First-principles data

BaC2CaO6 in P21/m | r²SCAN | density ρ 3.70 g/cm^3 | energy above the lowest-energy combination of other phases -3 meV atom⁻¹ | crystal binding energy relative to isolated atoms 6.08 eV/atom [experiment: density = 3.66 g/cm³ (barytocalcite)]
Na2S2Zn in Ibam | r²SCAN | density ρ 2.81 g/cm^3 | energy above the lowest-energy combination of other phases 11 meV atom⁻¹ | crystal binding energy relative to isolated atoms 3.08 eV/atom
BO4V in I-4 | r²SCAN | density ρ 2.48 g/cm^3 | energy above the lowest-energy combination of other phases 17 meV atom⁻¹ | crystal binding energy relative to isolated atoms 6.19 eV/atom
Al3LiNi4 in P4/mmm | r²SCAN | density ρ 5.82 g/cm^3 | energy above the lowest-energy combination of other phases 39 meV atom⁻¹ | crystal binding energy relative to isolated atoms 4.36 eV/atom | density of states at the Fermi energy 0.40 per eV per atom
BiGeTe3 in P-31m | r2SCAN+D4 | density ρ 6.40 g/cm^3 | energy above the lowest-energy combination of other phases -33 meV atom⁻¹
AlBaPt2 in P63/mmc | r²SCAN | density ρ 9.74 g/cm^3 | energy above the lowest-energy combination of other phases 50 meV atom⁻¹ | crystal binding energy relative to isolated atoms 5.20 eV/atom | density of states at the Fermi energy 0.40 per eV per atom
Zn2TaN3 in Cmc21 | r2SCAN+rVV10 | density ρ 7.87 g/cm^3 | energy above the lowest-energy combination of other phases 6 meV atom⁻¹ | crystal binding energy relative to isolated atoms 5.07 eV/atom
HfZrCu2Ga2 in Pmc21 | r²SCAN | density ρ 9.21 g/cm^3 | energy above the lowest-energy combination of other phases 18 meV atom⁻¹ | crystal binding energy relative to isolated atoms 4.73 eV/atom | density of states at the Fermi energy 0.60 per eV per atom
AuBi2Rb in Cmcm | r2SCAN+rVV10 | density ρ 8.38 g/cm^3 | energy above the lowest-energy combination of other phases 105 meV atom⁻¹ | crystal binding energy relative to isolated atoms 2.62 eV/atom | density of states at the Fermi energy 0.43 per eV per atom
Ti4GaAlN2 in P-6m2 | HSE06 | density ρ 5.12 g/cm^3 | energy above the lowest-energy combination of other phases 0 meV atom⁻¹
AgLiPd2 in I4/mmm | r²SCAN | density ρ 9.08 g/cm^3 | energy above the lowest-energy combination of other phases 29 meV atom⁻¹ | crystal binding energy relative to isolated atoms 3.41 eV/atom | density of states at the Fermi energy 0.27 per eV per atom
Mg3O4Sc in Pm-3m | r²SCAN | density ρ 3.77 g/cm^3 | energy above the lowest-energy combination of other phases 230 meV atom⁻¹ | crystal binding energy relative to isolated atoms 5.40 eV/atom | density of states at the Fermi energy 0.26 per eV per atom
CoSbSe in P2/m | r²SCAN | density ρ 7.62 g/cm^3 | energy above the lowest-energy combination of other phases 122 meV atom⁻¹ | crystal binding energy relative to isolated atoms 3.44 eV/atom | density of states at the Fermi energy 0.44 per eV per atom [experiment: CoSbSe (marcasite type, Pnnm): density = 7.68 g/cm³ (298 K, X-ray density)]
BeO3Sr2 in Cmce | r²SCAN | density ρ 4.85 g/cm^3 | energy above the lowest-energy combination of other phases 15 meV atom⁻¹ | crystal binding energy relative to isolated atoms 5.62 eV/atom
HfNbB2 in Amm2 | r2SCAN+rVV10 | density ρ 10.09 g/cm^3 | energy above the lowest-energy combination of other phases 8 meV atom⁻¹ | crystal binding energy relative to isolated atoms 7.36 eV/atom | density of states at the Fermi energy 0.33 per eV per atom
CaPdZn in Pnma | r²SCAN | density ρ 5.88 g/cm^3 | energy above the lowest-energy combination of other phases -16 meV atom⁻¹ | crystal binding energy relative to isolated atoms 3.20 eV/atom | density of states at the Fermi energy 0.35 per eV per atom
AcO3V in Pm-3m | r²SCAN | density ρ 8.71 g/cm^3 | energy above the lowest-energy combination of other phases 7 meV atom⁻¹ | crystal binding energy relative to isolated atoms 6.63 eV/atom | density of states at the Fermi energy 0.21 per eV per atom
Cu2HgSSe3Si in Pmn21 | r2SCAN+rVV10 | density ρ 6.09 g/cm^3 | energy above the lowest-energy combination of other phases 10 meV atom⁻¹ | crystal binding energy relative to isolated atoms 3.50 eV/atom
La7ScNb24O72 in P1, no spin | r²SCAN | density ρ 5.06 g/cm^3 | crystal binding energy relative to isolated atoms 6.86 eV/atom
F48Ga7IrTi8 in P-1 | r2SCAN+U | density ρ 4.10 g/cm^3 | energy above the lowest-energy combination of other phases 53 meV atom⁻¹
MgO4Ta in P-1 | r2SCAN+rVV10 | density ρ 6.34 g/cm^3 | energy above the lowest-energy combination of other phases 135 meV atom⁻¹ | crystal binding energy relative to isolated atoms 6.34 eV/atom
AlAsSZn in Pmn21 | r2SCAN+rVV10 | density ρ 3.94 g/cm^3 | crystal binding energy relative to isolated atoms 3.67 eV/atom
Au3Ba2Zn in Pmm2 | r²SCAN | density ρ 9.13 g/cm^3 | energy above the lowest-energy combination of other phases -9 meV atom⁻¹ | crystal binding energy relative to isolated atoms 3.36 eV/atom | density of states at the Fermi energy 0.59 per eV per atom
Ge2Pd13 in P-1 | r²SCAN | density ρ 11.31 g/cm^3 | energy above the lowest-energy combination of other phases 32 meV atom⁻¹ | crystal binding energy relative to isolated atoms 4.28 eV/atom | density of states at the Fermi energy 0.65 per eV per atom